Simulation summary

| crystal | system | functional | remark | result |
|---|---|---|---|---|
| alpha-quartz silica | As dopant on an O site, spin state with total moment 1 μB for defect charge 0 and 0 μB for defect charge -1 | HSE | a lower state was found; such values missed their lab check | full width at half maximum of the emission band at 0 K for electron capture at charge 0 0.60 eV; FWHM at 0 K of the luminescence from hole capture by a centre of charge -1 0.61 eV |
| gaseous Co(OAc)2 | name: bis(acetato)cobalt | B2GP-PLYP-D3(BJ)//ωB97X-D3(BJ) | not checked against measurements; an electronic state is unsure | AIE 8.86 eV |